Computed values

[HSE06] InGaSb2 (Cm), Cm order (remark: doubtful: it includes the strain energy of another functional's geometry): total energy with respect to the P1-ordered phase = 6.932 meV atom⁻¹